RPA@r2SCAN run on V6WSi (Pm-3) finished: energy of formation = -0.19 eV/atom
r2SCAN run on LaPdCuLi (R3m) finished: energy of formation = -0.40 eV/atom
r2SCAN run on YInHf2O7 (Imma) finished: energy of formation = -3.26 eV/atom
MACE-MPA-0 (machine-learned potential) run on USb2O6 (P-3m1) finished: energy of formation = -2.15 eV/atom
r2SCAN run on Na2LiCoH6 (P-3m1) finished: energy of formation = -0.34 eV/atom
HSE06 run on Sn4AlC2Se (P-6m2) (remark: doubtful: it includes the strain energy of another functional's geometry) finished: energy of formation = 0.74 eV/atom
HSE06 run on GaBiSe4 (Cmmm) (remark: doubtful: it includes the strain energy of another functional's geometry) finished: energy of formation = 0.03 eV/atom
revTPSS run on Fe2In (P-3m1) (remark: doubtful: it includes the strain energy of another functional's geometry) finished: energy of formation = 0.17 eV/atom
r2SCAN run on MnFePtNi (Pmmm) (remark: doubtful: it includes the strain energy of another functional's geometry) finished: energy of formation = -0.28 eV/atom
PBEsol run on Be2HgZn2Se5 (R3m) finished: energy of formation = -0.55 eV/atom
SevenNet-l3i5 (machine-learned potential) run on MnGe4Se5 (Immm) finished: energy of formation = -0.21 eV/atom
r2SCAN run on Hg2Be3Se3Te2 (Cm) finished: energy of formation = -0.45 eV/atom
r2SCAN run on CaPdSnGe (R3m) finished: energy of formation = -0.53 eV/atom
PBEsol run on Pb3HgTe4 (P-1), P-1 order finished: energy of formation = -0.26 eV/atom
optB88-vdW run on Cs4IrS4 (C2/m) (remark: not the ground state; doubtful: it includes the strain energy of another functional's geometry) finished: energy of formation = -0.95 eV/atom
PBEsol run on Ti3AlTe6 (R-3) finished: energy of formation = -0.61 eV/atom